- Be3HgS2Se2 (No. 42): optPBE-vdW longitudinal speed of sound in a polycrystal 4.962 km/s, transverse speed of sound in a polycrystal 2.784 km/s, elastic Debye temperature 347.1 K
- Pd3Cu2In (No. 187): DFT (LDA) density of states within about 0.2 eV of the Fermi level 0.970 states/eV per atom
- HfZrPd3Ag (No. 44): OFR2 formation energy -0.65 eV per atom
- BaB2C2 (No. 140): PET-OMAD-S (machine-learned potential) (remark: without LO-TO splitting) highest zone-center phonon 1263 cm⁻¹
- TaNbWMo (No. 99): r2SCAN+SOC volume 16.7 Å³ per atom
- AlB2P3 (P3m1), +1.5% uniaxial strain along [0001]: TPSS (remark: doubtful: the gap is so narrow that the bands may be crossed or inverted) theoretical band gap 0.09 eV
- SrAuSb (P-6m2): DFT-PBEsol formation energy -0.88 eV per atom
- NiMn (No. 166): DFT-r2SCAN (remark: without LO-TO splitting) highest zone-center phonon 275 cm⁻¹
- LiSn2Br5 (No. 1): evGW0@r2SCAN theoretical smallest direct gap 3.206 eV
- AgTaNb2W4 (No. 12): BEEF-vdW density of states within about 0.2 eV of the Fermi level 0.801 states/eV per atom
- HfRu2TiO8 (No. 35), with the lattice vectors of HfZr2TiO8: DFT-HSE06 theoretical band gap 0.00 eV
- ZnIn2GeN4 (No. 6): DFT-r2SCAN density 6.479 g/cm³, mean distance to the nearest neighbour 1.959 Å, lattice constant a 5.483 Å, lattice constant b 3.333 Å, lattice constant c 5.943 Å, β of the conventional cell 90.22 °
- Sr5SeS3Te (No. 8): DFT-HSE06 theoretical band gap 3.03 eV
- Pb3Ge2S2Se3 (R3m): r2SCAN+rVV10 formation energy -0.47 eV per atom
- CsRbHfCl2I4 (No. 8): DFT-HSE06 formation energy -1.68 eV per atom
- Co2HfSi2 (I4/mmm), -2% biaxial strain in the (110) plane: LAK density of states within about 0.2 eV of the Fermi level 0.397 states/eV per atom